Ca1 O8 Sb2 Sn1 (C2/m, No. 12)
functional: SevenNet-l3i5+D3(BJ) (machine-learned potential)
V/N: 12.7 Å³ per atom

La1 Mn1 N1 P1 (P4/nmm, No. 129)
functional: DFT (LDA)
remark: doubtful
elastic stiffness c44: 91.33 GPa
E_MAE (easy axis > 0): 0.004 meV/atom
magneto-crystalline anisotropy energy (MAE) per volume (positive values favour an easy axis): 0.042 MJ/m³
orbital moment of the most magnetic element: -0.001 μB
ν (Hill average): 0.283
aggregate compressional wave velocity VP: 6.657 km s⁻¹